DFT results

PBEsol predicts that Sc5Ti3As8 (space group Cm, monoclinic) has a V/N of 18.8 Å³ per atom.